Calculated properties

Within r2SCAN+rVV10, the ligand transfer F* + AlCl(CH3)2 → CH3* + AlFCl(CH3), which hands CH3 to a top Zr atom (originally bonded to 6 F) on ZrF4 (β polymorph), (-111) surface (1.80 nm² surface cell) (remark: not checked against measurements) is found to have an adsorption energy before reaction (negative if bound) of -1.26 eV, a reaction energy (from the separated reactants to the separated products) of 0.49 eV, a reaction energy (from the separated reactants to the adsorbed products, before desorption) of -1.32 eV and a desorption energy of the gaseous product of 1.81 eV.
The reaction O-H* + MgCp2 → O-Mg(C5H5)* + CpH (first ligand exchange) on amorphous SiO2 surface with 4.1 OH groups per square nanometer (1.45 nm² supercell) was studied in r2SCAN+rVV10 (remark: not checked against measurements; a ligand has slipped in that state; one patch of a glass that a learned potential made; the reference surface relaxed to a lower form), where its adsorption energy before reaction (negative if bound) equals -1.14 eV.